Q: What does DFT (PBEsol) give for W-site Ar impurity at the edge dislocation (b = 1/2⟨111⟩) in W (space group Im-3m, cubic) (Burgers vector 1/2⟨111⟩, line along ⟨112⟩, glide plane (110), one defect per 7.7 Å of line)?
A: The nearest-neighbor distance of Ar in the bulk is 2.73 angstrom and the Löwdin partial charge of Ar in bulk material is 0.47 e.